First-principles data

[r²SCAN] Ca2Al3Si(02-21) surface [R-3m]: surface formation energy = 0.96 J/m²
[r²SCAN] La3Cu4Sb4 [Immm], (107) surface: surface formation energy = 0.59 J/m²
[r2SCAN+rVV10] Ca3Pd2Bi3(010) surface [Cmcm]: surface formation energy = 0.60 J/m²
[r²SCAN] NaGaSiO4(111) surface [Pna21] (remark: may be polar): surface formation energy = 1.45 J/m²
[r²SCAN] Nb4GaGeC2(10-11) surface [P-6m2]: surface formation energy = 2.20 J/m²
[r²SCAN] TaNbO4(110) surface [C2/m]: surface formation energy = 1.10 J/m²
[DFT-LDA] Zr2InN(0001) surface [P63/mmc]: surface formation energy = 1.99 J/m²
[r2SCAN+rVV10] Ge3Se4 [P212121], (210) surface: surface formation energy = 0.23 J/m²